* La-doped wurtzite AlN with La on 16.7% of cation sites, (0001) film, biaxial strain ε = -3%, one quasi-random cation arrangement in an Al40La8N48 cell: DFT-PBEsol (remark: the same calculation in r2SCAN+rVV10 missed its lab check) thickness coupling coefficient kt² 2.0 %
* Mg/V co-substituted wurtzite AlN with cation-site fractions of 8.33% Mg and 4.17% V, zero stress, one Al42Mg4V2N48 special quasirandom structure (SQS): DFT (r2SCAN) (remark: the same calculation in r2SCAN+rVV10 missed its lab check) thickness coupling coefficient kt² 7.0 %
* Ga-doped wurtzite Al0.83Sc0.17N with Ga on 8.33% of cation sites, zero stress, one Al36Sc8Ga4N48 special quasirandom structure (SQS): r2SCAN+rVV10 (remark: this method missed its lab check) thickness coupling coefficient kt² 11.0 %
* Y-doped wurtzite GaN with Y on 8.33% of cation sites, (0001) film, biaxial strain ε = +3%, one quasi-random cation arrangement in a Ga44Y4N48 cell: DFT-PBEsol (remark: not checked against measurements) thickness coupling coefficient kt² 7.0 %
* wurtzite AlN with Sb on 25% of the cation sites, stress-free, one quasi-random Al36Sb12N48 cell: DFT (LDA) (remark: the same calculation in r2SCAN+rVV10 missed its lab check) thickness coupling coefficient kt² 0.1 %
* Ga-doped wurtzite AlN with Ga on 16.7% of cation sites, zero stress, one Al40Ga8N48 special quasirandom structure (SQS): r2SCAN+rVV10 (remark: this method missed its lab check) thickness coupling coefficient kt² 5.2 %
* B-doped wurtzite AlN with B on 8.33% of cation sites, (0001) film, biaxial strain ε = -1%, one quasi-random cation arrangement in an Al44B4N48 cell: DFT (LDA) (remark: the same calculation in r2SCAN+rVV10 missed its lab check) thickness coupling coefficient kt² 4.9 %
* In-doped wurtzite AlN with In on 16.7% of cation sites, (0001) film, biaxial strain ε = -2%, one quasi-random cation arrangement in an Al40In8N48 cell: DFT-PBEsol (remark: the same calculation in r2SCAN+rVV10 missed its lab check) thickness coupling coefficient kt² 3.3 %
* wurtzite Al0.67Sc0.33N with carbon and oxygen impurities occupying 2.08% and 2.08% of the anion sublattice, respectively, zero stress, one Al32Sc16CN46O special quasirandom structure (SQS): hybrid DFT (HSE06) (remark: the same calculation in r2SCAN+rVV10 missed its lab check) thickness coupling coefficient kt² 20.8 %
* Mg-doped wurtzite ZnO with Mg on 33.3% of cation sites, (0001) film, biaxial strain ε = +1%, one quasi-random cation arrangement in a Zn32Mg16O48 cell: DFT (r2SCAN) (remark: not checked against measurements) thickness coupling coefficient kt² 15.7 %
* Ca-doped wurtzite ZnO with Ca on 8.33% of cation sites, (0001) film, biaxial strain ε = +1%, one quasi-random cation arrangement in a Zn44Ca4O48 cell: DFT-PBEsol (remark: not checked against measurements) thickness coupling coefficient kt² 13.1 %
* Gd-doped wurtzite AlN with Gd on 4.17% of cation sites, zero stress, one Al46Gd2N48 special quasirandom structure (SQS): DFT (r2SCAN) (remark: the same calculation in r2SCAN+rVV10 missed its lab check) thickness coupling coefficient kt² 6.8 %
* wz-GaN containing compensating V_cation (2.08% of cation sites) and V_N (2.08% of N sites), fully relaxed Ga47N47 supercell: r2SCAN+rVV10 (remark: not checked against measurements) thickness coupling coefficient kt² 1.6 %
* Be/Zr co-substituted wurtzite AlN with cation-site fractions of 16.7% Be and 16.7% Zr, zero stress, one Al32Be8Zr8N48 special quasirandom structure (SQS): r2SCAN+rVV10 (remark: this method missed its lab check) thickness coupling coefficient kt² 12.8 %
* Gd-doped wurtzite Al0.83Sc0.17N with Gd on 16.7% of cation sites, zero stress, one Al32Sc8Gd8N48 special quasirandom structure (SQS): DFT (r2SCAN) (remark: the same calculation in r2SCAN+rVV10 missed its lab check) thickness coupling coefficient kt² 12.9 %
* Zn/Sn co-substituted wurtzite AlN with cation-site fractions of 12.5% Zn and 12.5% Sn, zero stress, one Al36Zn6Sn6N48 special quasirandom structure (SQS): DFT (LDA) (remark: the same calculation in r2SCAN+rVV10 missed its lab check) thickness coupling coefficient kt² 6.9 %
* Ca/Hf co-substituted wurtzite GaN with cation-site fractions of 12.5% Ca and 12.5% Hf, zero stress, one Ga36Ca6Hf6N48 special quasirandom structure (SQS): DFT-PBEsol (remark: not checked against measurements) thickness coupling coefficient kt² 5.9 %
* La-doped wurtzite Al0.75Sc0.25N with La on 16.7% of cation sites, (0001) film, biaxial strain ε = -2%, one quasi-random cation arrangement in an Al28Sc12La8N48 cell: r2SCAN+rVV10 (remark: this method missed its lab check) thickness coupling coefficient kt² 5.7 %
* wurtzite GaN with Mg on 8.33% of the cation sites and Hf on 8.33% of the cation sites, (0001) film at -2% biaxial strain, one quasi-random Ga40Mg4Hf4N48 cell: DFT-PBEsol (remark: not checked against measurements) thickness coupling coefficient kt² 2.0 %
* Zn/Zr co-substituted wurtzite AlN with cation-site fractions of 16.7% Zn and 16.7% Zr, (0001) film, biaxial strain ε = -1%, one quasi-random cation arrangement in an Al32Zn8Zr8N48 cell: r2SCAN+rVV10 (remark: this method missed its lab check) thickness coupling coefficient kt² 8.8 %
* Lu-doped wurtzite GaN with Lu on 33.3% of cation sites, zero stress, one Ga32Lu16N48 special quasirandom structure (SQS): DFT (LDA) (remark: not checked against measurements) thickness coupling coefficient kt² 10.8 %
* wurtzite AlN with Ca on 16.7% of the cation sites and Ti on 16.7% of the cation sites, (0001) film at -3% biaxial strain, one quasi-random Al32Ca8Ti8N48 cell: DFT-PBEsol (remark: the same calculation in r2SCAN+rVV10 missed its lab check) thickness coupling coefficient kt² 3.1 %
* wurtzite ZnO with La on 12.5% of the cation sites and compensating vacancies on 6.25% of the cation sites, stress-free, one quasi-random Zn39La6O48 cell: DFT-PBEsol (remark: not checked against measurements) thickness coupling coefficient kt² 8.1 %
* Mg-doped wurtzite ZnO with Mg on 66.7% of cation sites, (0001) film, biaxial strain ε = -2%, one quasi-random cation arrangement in a Mg32Zn16O48 cell: DFT (LDA) (remark: not checked against measurements) thickness coupling coefficient kt² 11.4 %
* Mg/Si co-substituted wurtzite GaN with cation-site fractions of 8.33% Mg and 8.33% Si, (0001) film, biaxial strain ε = 0%, one quasi-random cation arrangement in a Ga40Mg4Si4N48 cell: DFT-PBEsol (remark: not checked against measurements) thickness coupling coefficient kt² 1.7 %
* wurtzite GaN with Zn on 16.7% of the cation sites and Si on 16.7% of the cation sites, (0001) film at -2% biaxial strain, one quasi-random Ga32Zn8Si8N48 cell: DFT (LDA) (remark: not checked against measurements) thickness coupling coefficient kt² 0.8 %
* Mg/Zr co-substituted wurtzite AlN with cation-site fractions of 8.33% Mg and 8.33% Zr, (0001) film, biaxial strain ε = +3%, one quasi-random cation arrangement in an Al40Mg4Zr4N48 cell: DFT (LDA) (remark: the same calculation in r2SCAN+rVV10 missed its lab check) thickness coupling coefficient kt² 29.5 %
* Zn/Mo co-substituted wurtzite AlN with cation-site fractions of 12.5% Zn and 4.17% Mo, zero stress, one Al40Zn6Mo2N48 special quasirandom structure (SQS): hybrid DFT (HSE06) (remark: the same calculation in r2SCAN+rVV10 missed its lab check) thickness coupling coefficient kt² 6.7 %
* Sc-doped wurtzite AlN with Sc on 33.3% of cation sites, (0001) film, biaxial strain ε = +3%, one quasi-random cation arrangement in an Al32Sc16N48 cell: DFT (r2SCAN) (remark: the same calculation in r2SCAN+rVV10 missed its lab check; functionals disagree widely) thickness coupling coefficient kt² 38.2 %
* Al-doped wurtzite Ga0.75Sc0.25N with Al on 33.3% of cation sites, zero stress, one Ga20Al16Sc12N48 special quasirandom structure (SQS): DFT (LDA) (remark: not checked against measurements) thickness coupling coefficient kt² 11.7 %
* In-doped wurtzite Al0.67Sc0.33N with In on 4.17% of cation sites, zero stress, one Al30Sc16In2N48 special quasirandom structure (SQS): hybrid DFT (HSE06) (remark: the same calculation in r2SCAN+rVV10 missed its lab check) thickness coupling coefficient kt² 20.6 %
* Dy-doped wurtzite AlN with Dy on 8.33% of cation sites, zero stress, one Al44Dy4N48 special quasirandom structure (SQS): DFT-PBEsol (remark: the same calculation in r2SCAN+rVV10 missed its lab check) thickness coupling coefficient kt² 9.4 %